r2SCAN gives La2Os3Al in R-3m a formation enthalpy of -0.20 eV per atom.

PBE gives Na3Be4As4 in P-6m2 a formation enthalpy of -0.24 eV per atom.

r2SCAN predicts that Na2MgSiS4 in I-42m has a formation enthalpy of -1.27 eV per atom.

r2SCAN predicts that La3YI2O12Cl2 in P21212 has a formation enthalpy of -2.18 eV per atom.